- orthorhombic AlRhTa2O8 (space group Imm2, orthorhombic): DFT-PBEsol G_VRH 104.7 GPa, Young's modulus E in the Hill approximation 274.0 GPa, frequency of the highest optical mode at Γ in the computed cell 845.5 cm-1, energy of mixing ΔE_mix (reference states: RhTaO4 and AlTaO4, both in space group I41md) 8.271 meV per atom, Voigt-Reuss-Hill Poisson ratio ν_VRH 0.308, longitudinal sound speed in the polycrystalline material 6.862 km/s
- orthorhombic Ti2N2O (space group Cmc21, orthorhombic): MACE-MPA-0 (machine-learned potential) G_VRH 25.73 GPa, Young's modulus E in the Hill approximation 68.71 GPa
- cubic Zn4SeS3 (space group P-43m, cubic): MACE-MPA-0 (machine-learned potential) G_VRH 29.72 GPa, Young's modulus E in the Hill approximation 77.70 GPa, C11 89.49 GPa, C12 55.94 GPa, C44 43.58 GPa, Voigt-Reuss-Hill Poisson ratio ν_VRH 0.307
- SnGe3Sb4 (space group P-3m1): PET-OMAD-S (machine-learned potential) G_VRH 21.81 GPa, Young's modulus E in the Hill approximation 58.30 GPa, frequency of the highest optical mode at Γ in the computed cell 154.1 cm-1
- HfSnGeSiO8 (space group P-1): MACE-MPA-0 (machine-learned potential) G_VRH 115.4 GPa, Young's modulus E in the Hill approximation 292.9 GPa, frequency of the highest optical mode at Γ in the computed cell 803.0 cm-1, energy of mixing ΔE_mix (reference states: Sn2GeSiO8 and Hf2GeSiO8, both in space group C2/m) 5.053 meV per atom, Voigt-Reuss-Hill Poisson ratio ν_VRH 0.269, longitudinal sound speed in the polycrystalline material 7.310 km/s
- tetragonal CaSn3Se2S2 (space group P4/mmm, tetragonal): MACE-MPA-0+D3(BJ) (machine-learned potential) G_VRH 20.89 GPa, Young's modulus E in the Hill approximation 55.68 GPa, frequency of the highest optical mode at Γ in the computed cell 193.5 cm-1
- tetragonal Eu3LuHg2Cd2 (space group P-4m2, tetragonal): MACE-MPA-0 (machine-learned potential) G_VRH 20.34 GPa, Young's modulus E in the Hill approximation 51.78 GPa, frequency of the highest optical mode at Γ in the computed cell 98.86 cm-1, energy of mixing ΔE_mix (reference states: Eu2HgCd and Lu2HgCd, both in space group Fm-3m) 24.73 meV per atom, Voigt-Reuss-Hill Poisson ratio ν_VRH 0.273, longitudinal sound speed in the polycrystalline material 2.680 km/s
- rhombohedral PdGa2Al2Ge (space group R3m, rhombohedral): PET-OMat-S (machine-learned potential) G_VRH 19.30 GPa, Young's modulus E in the Hill approximation 53.07 GPa, C11 109.5 GPa, C12 70.85 GPa, C13 47.79 GPa, C33 92.71 GPa
- Fe2Co3Ni3 (space group P-4m2): EAM (force field) G_VRH 60.31 GPa, Young's modulus E in the Hill approximation 160.7 GPa, C11 193.2 GPa, C12 143.7 GPa, C13 143.1 GPa, C33 193.0 GPa
- cubic Ga4Sb3As (space group P-43m, cubic): PET-OMat-S (machine-learned potential) G_VRH 29.89 GPa, Young's modulus E in the Hill approximation 74.05 GPa, energy of mixing ΔE_mix (reference states: GaSb and GaAs, both in space group F-43m) 17.33 meV per atom, Voigt-Reuss-Hill Poisson ratio ν_VRH 0.239, empirical Vickers hardness estimate 4.514 GPa, longitudinal sound speed in the polycrystalline material 4.071 km/s
- cubic Hg4TeS3 (space group P-43m, cubic): DFT-PBEsol G_VRH 13.80 GPa, Young's modulus E in the Hill approximation 38.15 GPa, frequency of the highest optical mode at Γ in the computed cell 246.7 cm-1, energy of mixing ΔE_mix (reference states: HgTe and HgS, both in space group F-43m) 24.06 meV per atom, Voigt-Reuss-Hill Poisson ratio ν_VRH 0.383, longitudinal sound speed in the polycrystalline material 3.069 km/s
- InAl2As2Sb (space group P3m1): DFT-PBEsol G_VRH 27.60 GPa, Young's modulus E in the Hill approximation 71.36 GPa, C11 95.25 GPa, C12 38.88 GPa, C13 33.57 GPa